r²SCAN+U run on Pu2TeF4 (space group R-3m, rhombohedral) finished: mean atoms-in-molecules (AIM) basin volume for Pu = 18.3 Å³, mean atoms-in-molecules (AIM) basin volume for Te = 37.3 Å³, mean atoms-in-molecules (AIM) basin volume for F = 11.6 Å³
r2SCAN meta-GGA run on Ag2MgF8 (space group P2_1/c, monoclinic) finished: mean atoms-in-molecules (AIM) basin volume for Ag = 14.1 Å³, mean atoms-in-molecules (AIM) basin volume for Mg = 4.6 Å³, mean atoms-in-molecules (AIM) basin volume for F = 14.2 Å³
r2SCAN meta-GGA run on NbCrIr6 (space group P-6m2, hexagonal) finished: mean atoms-in-molecules (AIM) basin volume for Nb = 10.8 Å³, mean atoms-in-molecules (AIM) basin volume for Cr = 9.0 Å³, mean atoms-in-molecules (AIM) basin volume for Ir = 15.8 Å³
r2SCAN meta-GGA run on CeZn (space group Pm-3m, cubic) finished: mean atoms-in-molecules (AIM) basin volume for Ce = 24.4 Å³, mean atoms-in-molecules (AIM) basin volume for Zn = 25.3 Å³